Computed values

FeS [P63/mmc] by PBE (remark: doubtful) → net magnetic moment 0.10 μB per atom